Crystal & System & Method & Remark & Energy of molecular adsorption, with negative values meaning bound [eV] \\
\hline
amorphous Ta2O5 with 4.7 OH per nm² & MoCl5 adsorbed on a full inhibitor layer of bis(dimethylamino)dimethylsilane (bound by SiMe2(NMe2)2 + H* → SiC4H12N* + C2H7N; 3.1 per nm²), less one molecule per cell,, 1.27 nm² cell & HSE06-D3(BJ)//r²SCAN+rVV10 & not checked against measurements; one patch of a glass that a learned potential made; the adsorbed precursor is ionized, so this holds only at about one per cell; the slab has a lower form & -0.95 \\
clean (110) surface of tungsten & H2O adsorbed on a full inhibitor layer of bis(dimethylamino)dimethylsilane (bound by SiMe2(NMe2)2 → SiC4H12N* + C2H6N*; 1.3 per nm²), simulation cell cross-section 1.48 nm² & r²SCAN+rVV10 & this method missed its lab check on layers' densities and losses & -0.36 \\
hydroxylated m-ZrO2(-111) with 4.5 bridging OH/nm² & bis(ethylcyclopentadienyl)ruthenium adsorbed on a full inhibitor layer of acetic acid (bound by AcOH + OH* → C2H3O2* + H2O; 4.5 per nm²), less one molecule per cell,, simulation cell cross-section 1.33 nm² & rev-vdW-DF2//r²SCAN+rVV10 & not checked against measurements & -0.91 \\
amorphous SiO2 with 4.1 OH/nm² & bis(tert-butylimido)bis(dimethylamido)molybdenum adsorbed on a full inhibitor layer of bis(dimethylamino)dimethylsilane (bound by SiMe2(NMe2)2 + H* → SiC4H12N* + C2H7N; 2.1 per nm²), simulation cell cross-section 1.45 nm² & HSE06-D3(BJ)//r²SCAN+rVV10 & not checked against measurements; one patch of a glass that a learned potential made; the slab has a lower form & -0.87 \\
clean (0001) surface of ruthenium & (cyclopentadienyl)tris(dimethylamido)hafnium adsorbed on a full inhibitor layer of isopropanol (bound by iPrOH → C3H7O* + ½ H2; 3.8 per nm²), simulation cell cross-section 1.57 nm² & r²SCAN+rVV10 & not checked against measurements & -0.66 \\
amorphous HfO2 with 6.7 OH/nm² & trimethylindium adsorbed, simulation cell cross-section 1.19 nm² & optB88-vdW//r²SCAN+rVV10 & not checked against measurements; one patch of a glass that a learned potential made & -1.16 \\
clean TiN(100) surface & MoF6 adsorbed on a full inhibitor layer of bis(dimethylamino)dimethylsilane (bound by SiMe2(NMe2)2 → SiC4H12N* + C2H6N*; 1.1 per nm²), less one molecule per cell,, simulation cell cross-section 1.78 nm² & r²SCAN+rVV10 & not checked against measurements & -5.85 \\
clean (110) surface of molybdenum & bis(ethylcyclopentadienyl)ruthenium adsorbed on a full inhibitor layer of butanethiol (bound by BuSH → C4H9S* + ½ H2; 5.9 per nm²), simulation cell cross-section 1.54 nm² & rev-vdW-DF2//r²SCAN+rVV10 & not checked against measurements & -0.44 \\
amorphous Al2O3 with 7.2 OH/nm² & Mo(CO)6 adsorbed on a full inhibitor layer of butanoic acid (bound by nPrCOOH + OH* → C4H7O2* + H2O; 4.5 per nm²), simulation cell cross-section 1.11 nm² & optB88-vdW//r²SCAN+rVV10 & not checked against measurements; one patch of a glass that a learned potential made; the slab has a lower form & -0.64 \\
a-Si3N4 with an areal density of 4.3 per nm² for NH2 and 4.3 per nm² for NH & Mo(CO)6 adsorbed on a full inhibitor layer of benzenethiol (bound by PhSH + NH2* → C6H5S* + NH3; 3.4 per nm²), simulation cell cross-section 1.16 nm² & r²SCAN+rVV10 & not checked against measurements; one patch of a glass that a learned potential made; the slab has a lower form & -0.47 \\
AlN(0001) with 3/4 ML NH2 and 1/4 ML NH3 on the top-layer Al atoms & (dimethylamino)trimethylsilane adsorbed, simulation cell cross-section 1.00 nm² & HSE06-D3(BJ)//r²SCAN+rVV10 & not checked against measurements; the polar slab has an unscreened field & -0.64 \\
amorphous TiO2 with 4.1 OH/nm² & trimethoxy(propyl)silane adsorbed, simulation cell cross-section 1.46 nm² & ωB97M-V//r²SCAN+rVV10 & not checked against measurements; one patch of a glass that a learned potential made & -1.43 \\
amorphous Si2N2O with 1.7 NH2, 3.4 OH and 3.4 NH per nm² & MoOCl4 adsorbed, 1.18 nm² cell & rev-vdW-DF2//r²SCAN+rVV10 & not checked against measurements; one patch of a glass that a learned potential made; the slab has a lower form & -0.97 \\
clean (111) surface of copper & TaCl5 adsorbed, simulation cell cross-section 0.88 nm² & RPBE//r²SCAN+rVV10 & not checked against measurements & 0.92 \\
bare TiSi2(001) in the C54 phase & dicarbonyl(methylcyclopentadienyl)(nitrosyl)molybdenum adsorbed, simulation cell cross-section 1.57 nm² & r²SCAN+rVV10 & not checked against measurements; the adsorbed molecule has a nearly broken bond; the slab has a lower form & -4.60 \\